Computed values

crystal & space group & functional & result \\
\hline
LaSc5 & Cm, #8 & r²SCAN & max. atomic-sphere spin moment ms 0.41 μ_B \\
HgInAlSe4 & I-4, #82 & r2SCAN+rVV10 shifted to the HSE06 gap & calculated onset energy in excess of the band gap Eg 0.04 eV; photon energy hν at the 10 per micron onset of direct absorption 2.87 eV; direct-transition absorption coefficient α(589 nm) 2.7 per μm; theoretical maximum power conversion efficiency of a 0.5 μm thick solar cell from direct absorption 23.9 % \\
CaIn2F8 & C2/m, #12 & r²SCAN & bulk modulus 68 GPa \\
DyAl2 & Fd-3m, #227 & r²SCAN & density of states at the Fermi level 0.69 per eV per atom \\
Ba2SrIr3O12 & Cm, #8 & HSE & largest magnitude of the magnetisation integrated over one Ir-centred atomic sphere 0.55 μ_B; largest magnitude of the magnetisation integrated over one O-centred atomic sphere 0.42 μ_B \\
Li4PoO5 & P-1 & r²SCAN & E_form -1.67 eV per atom \\
Sr2CaPtO6 & P21/c, #14 & r²SCAN & bulk modulus 123 GPa \\
Ti2Ni4GaAl & P4/mmm, #123 & r²SCAN & R at λ = 450 nm 45 %; R at λ = 550 nm 52 %; R at λ = 633 nm 46 %; R at λ = 650 nm 46 % \\
Hf3Pd2Zn7 & R-3m, #166 & r²SCAN & plasma energy 3.97 eV; Fermi velocity vF (rms) 4.29 ×10⁵ m/s; resistivity–mean free path product (ρλ) 14.1 ×10⁻¹⁶ Ω m²; ωp,min 3.80 eV; largest principal value of ωp 4.29 eV; ρλ along the most favorable axis 12.4 ×10⁻¹⁶ Ω m² \\
Ba(NH2)2 & I41/amd, #141 & r2SCAN with spin–orbit coupling & Eg (r2SCAN+SOC) 2.52 eV \\
Ag2SnF6 & P21/c, #14 & r2SCAN shifted to the HSE06 gap & photon energy hν at the 1 per micron onset of direct absorption 4.32 eV; calculated onset energy in excess of the band gap Eg 0.77 eV; photon energy hν at the 10 per micron onset of direct absorption 7.23 eV; direct-transition absorption coefficient α(589 nm) 0.00 per μm; theoretical maximum power conversion efficiency of a 0.5 μm thick solar cell from direct absorption 0.0 % \\
C6H12N2O7P2 & P-1 & r2SCAN+rVV10 & electron effective mass m* 14.00 m_0 \\
C8H8N2O2S4Zn & P-1, #2 & r2SCAN+rVV10 & hole effective mass at 11° from [101] 8.4 m_0; hole effective mass at 30° from [011] 9.7 m_0; hole effective mass at 24° from [110] 30 m_0 \\
LaRh2Si2 & P4/nmm & r²SCAN & average Bader volume of La 19.8 Å3; average Bader volume of Rh 20.0 Å3; average Bader volume of Si 14.0 Å3 \\
YIrAl2 & Cmcm, #63 & r²SCAN & unscreened Drude ħω_p 4.13 eV; lowest principal unscreened plasma frequency 3.40 eV; lowest plasmon energy 16.17 eV; localized surface plasmon resonance quality factor −ε1/ε2 at 633 nm 0.11; absorptance averaged over the solar spectrum in the opaque limit 44 %; luminous transmittance T_lum for a 10 nm thin film 30 % \\
Sr2Au4Al3Sn & P-4m2, #115 & r²SCAN & second-order elastic constant C11 129 GPa; second-order elastic constant C12 32.9 GPa; second-order elastic constant C13 67.1 GPa; second-order elastic constant C33 120 GPa; second-order elastic constant C44 26.4 GPa; second-order elastic constant C66 24.5 GPa \\
Li2Pb3USe6 & C2/m & r2SCAN+rVV10 & VB1–VB2 splitting in the spin channel of the VBM 0.19 eV \\
Ag6NiCl12 & R-3, #148 & r2SCAN+U+rVV10 & average Bader volume of Ag 18.1 Å3; average Bader volume of Ni 10.0 Å3; average Bader volume of Cl 25.3 Å3 \\
Ag15InSn4 & P4/mmm, #123 & r²SCAN & Ag 4d PDOS at EF (states/eV/Ag atom) 0.054; In 5s PDOS at EF (states/eV/In atom) 0.12; In 5p PDOS at EF (states/eV/In atom) 0.55; Sn 5s PDOS at EF (states/eV/Sn atom) 0.095; Sn 5p PDOS at EF (states/eV/Sn atom) 0.64 \\
CsNaPtP2 & Cmcm & r2SCAN+rVV10 & absolute value of eQV_zz/h at the sodium nucleus 2.26 MHz; Na NQR frequency ν_NQR (highest line) 1.13 MHz; principal EFG component Vzz at the P site 4.29 ×10²¹ V/m²; EFG asymmetry parameter η at the P site 0.61 \\
LiI2Br & P1, #1 & r2SCAN+rVV10 & conduction-band effective mass at 10° from the normal to the (001) plane 1.3 m_0; electron effective mass me* at 10° to [1−10] 2.8 m_0; electron effective mass me* at 3° to [110] 21 m_0 \\
L-LiTa3O8 & - & r²SCAN & average Bader volume of Li 3.3 Å3; average Bader volume of Ta 9.2 Å3; average Bader volume of O 13.3 Å3 \\
SrPbMnBr6 & P-31c & r2SCAN+U+rVV10 shifted to the HSE06 gap & photon energy hν at the 1 per micron onset of direct absorption 4.14 eV; calculated onset energy in excess of the band gap Eg 0.08 eV; photon energy hν at the 10 per micron onset of direct absorption 4.46 eV; direct-transition absorption coefficient α(589 nm) 0.00 per μm; theoretical maximum power conversion efficiency of a 0.5 μm thick solar cell from direct absorption 0.0 % \\
CrRh4Pt4 & I4/mmm, #139 & r²SCAN & density of states at the Fermi level 1.06 per eV per atom \\
D019 Mg0.25Cd0.75 & - & r²SCAN & principal EFG component Vzz at the Mg site -0.14 ×10²¹ V/m²; EFG asymmetry parameter η at the Mg site 0.00; absolute value of eQV_zz/h at the magnesium nucleus 0.679 MHz; Mg NQR frequency ν_NQR (highest line) 0.204 MHz; principal EFG component Vzz at the Cd site 2.33 ×10²¹ V/m²; EFG asymmetry parameter η at the Cd site 0.70 \\
Np3Te4 & I-43d, #220 & r2SCAN+rVV10 & net magnetization 0.72 T; Fermi-level spin polarization 99 % \\
La2ZnMnO6 & C2/m, #12 & r2SCAN+U & number of 3d electrons per manganese atom in filled states 4.8; occupied Mn 3d band center relative to the valence band maximum -3.62 eV; number of 2p electrons per oxygen atom in filled states 4.9; occupied O 2p band center relative to the valence band maximum -2.25 eV \\
RbAg2CuBr4 & Pmn21, #31 & r2SCAN+rVV10 & principal EFG component Vzz at the Rb site -1.60 ×10²¹ V/m²; EFG asymmetry parameter η at the Rb site 0.73; absolute value of eQV_zz/h at the rubidium nucleus 5.17 MHz; Rb NQR frequency ν_NQR (highest line) 2.81 MHz; principal EFG component Vzz at the Ag site 9.29 ×10²¹ V/m²; EFG asymmetry parameter η at the Ag site 0.16 \\
BaNiAuSn2 & P4/nmm, #129 & r²SCAN & interband imaginary permittivity ε″ at 3 eV 8.5; interband imaginary permittivity ε″ at 5 eV 6.6 \\
EuCmO4 & R-3m, #166 & r²SCAN & E_form -2.81 eV per atom \\
C12H21ClN2O & P-1, #2 & HSE & calculated band-gap energy 5.06 eV \\
Y2CoCuGe4 & Amm2 & r²SCAN & interband imaginary permittivity ε″ at 3 eV 15; interband imaginary permittivity ε″ at 5 eV 9.9 \\